Simulation summary

We ran PBEsol on Hf₄SnGe (P4/mcc) and found that its bulk modulus is 132 GPa.
We ran HSE06 on CsCdTlCl₆ (P312) and found that its a is 6.857 Å, its length of lattice vector c is 7.796 Å, its theoretical density is 3.465 g/cm³, its mean NN distance is 2.710 Å and its separation of the closest pair of atoms is 2.603 Å.
We ran PBEsol on the ScAgTe₂(112̄0) surface (P3̄m1) (10.4 Å slab) and found that its E_surf is 0.55 J m⁻².
When Hf₅VAg₄ (Cmmm) is calculated with PBEsol, the theoretical electronic band gap is 0.00 eV.
When a sheet of ZrW2O8 is calculated with optPBE-vdW, the ionization potential (IP) is 9.15 eV.
We ran HSE06 on the Sc₄CoCu₃(1 1 0) surface (P4/mmm) (4.5 Å slab) and found that its theoretical electronic band gap is 0.00 eV.
We ran PBEsol on Au6AgIn3 (P21/m) and found that its volume per atom is 19.5 Å³/atom.
When the V₈Mo₃(1 1 0) surface (C2/m) (7.9 Å slab) is calculated with HSE06, the theoretical electronic band gap is 0.00 eV.
We ran rev-vdW-DF2 on a neutral vacancy on the Cu sublattice (site 1 of 3) in η2-AlCu (30-atom supercell, Al-rich conditions) (remark: doubtful: it includes the strain energy of another functional's geometry) and found that its defect formation enthalpy ΔH_f is 0.37 eV.
When LaIn₂BiSe₄ (P2/m) is calculated with HSE06, the volume per atom is 30.6 Å³/atom.
We ran r2SCAN on Ga incorporated on the Al sublattice in Fe₂CoAl (F4̄3m) (site fraction 1/8) (remark: doubtful) and found that its substitution energy E_sub is 0.37 eV.
We ran LDA+SOC on a (0001)-oriented film of HfTa₂Nb₂ (thickness t ≈ 10 Å (ordered-cell indices), Mo substitution at the outermost Ta sites) and found that its workfunction is 4.54 eV.
We ran rVV10 on a sheet of MnCoTe2 (P-4m2) (3 layers) and found that its cleavage energy E_cl is 0.60 J m⁻².
We ran r2SCAN on Zr₃TaPt₂Ge₄ (Cm) and found that its volume per atom is 17.6 Å³/atom.
We ran rev-vdW-DF2 on ZrTaSeTe₃ (P3m1) and found that its N(E) within ~0.4 eV of E_F is 0.435 states/eV per atom.
We ran PBEsol on Ru₂Ga (P2₁/m) (remark: doubtful: it relaxed to a cell whose proportions differ from the given one's by over 8%) and found that its volume per atom is 13.4 Å³/atom.